## RuO2(110)-supported Bi_6 cluster (bare support), lowest form found, unreacted with the surface
DFT-PBEsol results
remark: the same calculation in r2SCAN+rVV10 missed its lab check; a larger cell may hold a lower, longer shape; the slab's magnetism may be an artefact
binding energy per atom against isolated adatoms (positive if bound): 0.48 eV
energy to detach one atom as an isolated adatom: 0.54 eV
binding energy per atom against free atoms (positive if bound): 3.21 eV
energy to split into adsorbed clusters of 4 and 2 atoms: 0.06 eV
energy to split into adsorbed clusters of 3 and 3 atoms: -0.05 eV

## the gas-phase dissociation CrO2Et2 → Cr(O)Et2 + O
B2GP-PLYP-D3(BJ)//ωB97X-D3(BJ) results
remark: not checked against measurements; the double hybrid and the other functionals disagree; spin-contaminated
bond dissociation energy at 0 K: 6.61 eV

## nickel at the Σ7 (111) twist boundary in face-centered cubic copper, one solute atom per 1.16 nm²
RPBE results
remark: only its sign in r2SCAN was checked against measurements
Rice-Wang change in the work of separation per solute atom (negative if embrittling) (solute at its most stable site on either fracture surface): 0.01 eV

## Si [Fd-3m], Lomer edge dislocation with an Li interstitial, Burgers vector 1/2⟨110⟩, line along ⟨110⟩, glide plane (001), core structure: 5/7 ring, one defect per 15.4 Å of line
DFT-r2SCAN results
remark: this method missed its lab check; the crystal between the cell's cores is strongly sheared
binding energy to the dislocation (positive if they attract, Fermi level 0.21 eV above the valence band): 0.41 eV
binding energy to the dislocation (positive if they attract, Fermi level 0.54 eV above the valence band): 0.41 eV